Simulation summary

Sb<sub>2</sub>SeTe<sub>2</sub> (space group P2<sub>1</sub>/m, No. 11), 2D form, 3L by rVV10 → valence band maximum below the vacuum level 5.10 eV
Cu<sub>2</sub>S<sub>5</sub>Sr<sub>2</sub>U (010) surface (space group C2/m, No. 12), 7.8-Å-thick slab by r²SCAN → valence band maximum below the vacuum level 4.05 eV
CdLi<sub>2</sub>S<sub>4</sub>Si (100) surface (space group I-4, No. 82), 14.0-Å-thick slab by r²SCAN → valence band maximum below the vacuum level 5.94 eV
AsBaHMg (11-20) surface (space group P3m1, No. 156), 9.0-Å-thick slab by TASK → valence band maximum below the vacuum level 4.07 eV